Calculated properties

Ge2MoO6 [No. 60]
functional: r²SCAN
crystallographic density Dx: 6.38 g/cm³
formation energy ΔEcp relative to the most competing phases: 56 meV atom⁻¹
energy of cohesion: 5.24 eV per atom

CoSc2ZrO6 [No. 146]
functional: r2SCAN+U
crystallographic density Dx: 4.78 g/cm³
formation energy ΔEcp relative to the most competing phases: 55 meV atom⁻¹

Ga5BiP4 [No. 25]
functional: r2SCAN+rVV10
crystallographic density Dx: 5.25 g/cm³
formation energy ΔEcp relative to the most competing phases: 103 meV atom⁻¹
energy of cohesion: 3.50 eV per atom
total density of states (TDOS) at EF: 0.13 per eV per atom

NiAl3Ge3 [R-3m]
functional: r²SCAN
crystallographic density Dx: 4.45 g/cm³
formation energy ΔEcp relative to the most competing phases: 73 meV atom⁻¹
energy of cohesion: 4.03 eV per atom
total density of states (TDOS) at EF: 0.39 per eV per atom

SrLaMo [P4/nmm]
functional: r²SCAN
crystallographic density Dx: 4.82 g/cm³
formation energy ΔEcp relative to the most competing phases: 138 meV atom⁻¹
energy of cohesion: 3.65 eV per atom
total density of states (TDOS) at EF: 0.94 per eV per atom

Nb7Sb8Te6 [No. 229]
functional: r²SCAN
crystallographic density Dx: 8.07 g/cm³
formation energy ΔEcp relative to the most competing phases: 86 meV atom⁻¹
energy of cohesion: 4.09 eV per atom
total density of states (TDOS) at EF: 0.32 per eV per atom

Ba3InGaP4 [No. 19], spin polarisation off
functional: r²SCAN
crystallographic density Dx: 4.64 g/cm³
energy of cohesion: 3.78 eV per atom

W19MoSi4 [No. 123]
functional: r²SCAN
crystallographic density Dx: 16.77 g/cm³
formation energy ΔEcp relative to the most competing phases: 2 meV atom⁻¹
energy of cohesion: 7.42 eV per atom
total density of states (TDOS) at EF: 0.30 per eV per atom

Ba4Mo2ReO12 [No. 166]
functional: r2SCAN+U
crystallographic density Dx: 7.05 g/cm³
formation energy ΔEcp relative to the most competing phases: 31 meV atom⁻¹

Sc2MnCo5B2 [No. 127]
functional: r²SCAN
crystallographic density Dx: 6.82 g/cm³
energy of cohesion: 5.14 eV per atom
total density of states (TDOS) at EF: 0.325 per eV per atom

Bi2ZnZrO6 [No. 14]
functional: r2SCAN+rVV10
crystallographic density Dx: 8.59 g/cm³
formation energy ΔEcp relative to the most competing phases: 74 meV atom⁻¹
energy of cohesion: 5.06 eV per atom

Mn2Au3Sb3 [No. 123]
functional: r2SCAN+rVV10
crystallographic density Dx: 10.75 g/cm³
formation energy ΔEcp relative to the most competing phases: 155 meV atom⁻¹
energy of cohesion: 3.39 eV per atom
total density of states (TDOS) at EF: 0.39 per eV per atom